Calculated properties

1. RbMnBi (No. 129): r2SCAN+rVV10 calculated minimum direct band gap 0.840 eV
2. LiO2I (No. 15): MGGAC calculated bandgap energy 0.98 eV
3. HfVSe3Te (Pm), on the lattice of HfTaSe3Te: r2SCAN+rVV10 net spin moment 0.22 μ_B/atom
4. Mg2TiO4 (I4/mmm): MACE-MPA-0 (machine-learned potential) volume per atom 11.5 Å3/atom
5. Ge3Cl8 (No. 219): evGW0@r2SCAN calculated minimum direct band gap 6.667 eV
6. Hf3Te2Se (No. 12), at the lattice parameters of Ti3Te2Se: BEEF-vdW near-Fermi-level density of states (DOS, window half-width ≈ 0.4 eV) 0.663 states/eV per atom
7. CoNiIn12 (I4/mmm), -0.75% biaxial strain in the (110) plane: PET-OMat-S (machine-learned potential) volume per atom 24.0 Å3/atom
8. Ru2NiAl3 (No. 123), at the lattice parameters of Fe2NiAl3: DFT-PBEsol near-Fermi-level density of states (DOS, window half-width ≈ 0.2 eV) 0.510 states/eV per atom
9. Co5NiO8 (No. 216): DFT-r2SCAN volume per atom 10.0 Å3/atom
10. TaCo3Al2 (No. 123): TM formation enthalpy -0.46 eV atom⁻¹
11. PtF2 (No. 205): BEEF-vdW volume per atom 13.9 Å3/atom
12. Cu2SiSe4 (No. 121): DFT-r2SCAN formation enthalpy -0.29 eV atom⁻¹